InGa5Al3Sb3As6 (P31m) | r2SCAN | electron effective mass: 0.07 electron masses